Computed values

At the all-electron r2SCAN ΔSCF on r2SCAN+rVV10 geometries level, an S atom (bonded to H and C) of gaseous tert-butanethiol (tBuSH) (isolated molecule) shows a S 2p3/2 XPS peak shift in binding energy, referenced to S with 2 bonded H neighbours in H2S vapour of -1.44 eV.
At the r2SCAN molecular dynamics level, the recoil ejection of MoCl5 from the surface of Cl-dosed single-layer MoS2, 8.6 Cl per nm² (single 1.24 eV recoil event, entire MoCl5 fragment knocked perpendicularly away from the surface, initially held by 1 Mo–S bond with its Mo atom 1.66 Å lower than the highest atom, lateral cell area 1.40 nm², 0 K) shows an atomic-sphere magnetic moment of the MoCl5 group at t = 58.47 fs of 0.82 μB, an atomic-sphere magnetic moment of the MoCl5 group at t = 139.15 fs of 0.87 μB, an atomic-sphere magnetic moment of the MoCl5 group at t = 253.81 fs of 0.90 μB, an atomic-sphere magnetic moment of the MoCl5 group at t = 385.46 fs of 0.92 μB, an atomic-sphere magnetic moment of the MoCl5 group at t = 529.84 fs of 0.92 μB and an atomic-sphere magnetic moment of the MoCl5 group at t = 665.73 fs of 0.91 μB.
According to DFT (r2SCAN), an O atom (bonded to 2 In and 2 Zn; to 1 In and 3 Zn without the defect; 2.98 Å from the defect) at interstitial H (charge -1; as H on metal; nearest metals Zn at 1.6 Å, Zn at 1.7 Å, In at 2.9 Å, In at 3.3 Å and Zn at 3.6 Å) in amorphous indium-zinc oxide (2:1 In:Zn) (remark: such values missed their lab check; a learned potential made the glass; usually not the lowest form at this charge; includes a lasting rearrangement of the glass; the sign means little, as η is near 1) has a nuclear quadrupole coupling constant C_Q of ¹⁷O of -1.91 MHz and an asymmetry ηQ of the quadrupole coupling tensor of 0.99.
At the HISS level, the H_i–Ta_Hf complex in HfO4Zr (Pc, No. 7) (spin-polarized, total moment 1 μB at charge state +1 and 0 μB at charge state 0, not the lowest-energy structure but a metastable one at charge state +1) (remark: one charge is never the lowest (negative U); a lower electronic state was found; such values missed their lab check) shows a structural relaxation energy of the q = +1 state from the atomic positions of the q = 0 state of 2.83 eV and a structural relaxation energy of the q = 0 state from the atomic positions of the q = +1 state of 3.22 eV.